{"formula": "AgIn2AsS2", "sg": "I-4m2", "case": "(001) surface plane", "xc": "r2SCAN+rVV10", "ionization potential (IP) [eV]": 5.5}